Simulation summary

ordered GaTe0.625S0.375 (Pm, monoclinic) by PET-OMAD-S+D3(BJ) (machine-learned potential) => formation energy from the elements -0.40 eV/atom
FeCo4Ni7 (P-1, triclinic) by SevenNet-0 (machine-learned potential) => formation energy from the elements 0.01 eV/atom
ZrHf2SeS5 (Cm) by r²SCAN (remark: doubtful: it includes the strain energy of another functional's geometry) => formation energy from the elements -1.79 eV/atom
Ba2GaAsP (Pmmn, orthorhombic) by SevenNet-0 (machine-learned potential) => formation energy from the elements -0.95 eV/atom
PuTa2Rh9 (P-3m1, trigonal) by r²SCAN => formation energy from the elements -0.59 eV/atom
BaCo2Si2 (I4/mmm, tetragonal) by DFT-LDA (remark: doubtful: it includes the strain energy of another functional's geometry) => formation energy from the elements -0.56 eV/atom
Ni2Cu2Al2In (Amm2) by PET-OMat-S (machine-learned potential) => formation energy from the elements -0.23 eV/atom
Pd4Co3NiGe4 (I-42m) by SevenNet-l3i5 (machine-learned potential) => formation energy from the elements -0.40 eV/atom
Be2Y2SiO7 (P-421m, tetragonal) by r²SCAN => formation energy from the elements -3.45 eV/atom
Pt3Ag2 (R-3m, rhombohedral) by optB86b-vdW (remark: doubtful: it includes the strain energy of another functional's geometry) => formation energy from the elements -0.03 eV/atom
ordered AuInTe0.25Se1.75 (Pm, monoclinic) by DFT-LDA (remark: doubtful: it includes the strain energy of another functional's geometry) => formation energy from the elements -0.24 eV/atom
Sn2TiO4 (P42/mbc, tetragonal) by BLYP (remark: doubtful: it includes the strain energy of another functional's geometry) => formation energy from the elements -2.10 eV/atom